DFT results

Q: What does rev-vdW-DF2 give for the step MoO2Br2* + Si* → MoO2Br* + SiBr* on Mo5Si3(110) with Si termination (remark: this method missed its lab check)?
A: The activation barrier from reactants adsorbed at infinite separation is 0.97 eV.

Task: estimate the r2SCAN meta-GGA result for the polar orthorhombic Pca21 phase of ZrO2 codoped with nitrogen on 1.56% and chlorine on 1.56% of the anion sites (Zr32O62NCl cell at its equilibrium lattice parameters) (remark: not checked against measurements).
Answer: bulk modulus (Voigt–Reuss–Hill average) 198 GPa and VRH shear modulus 103 GPa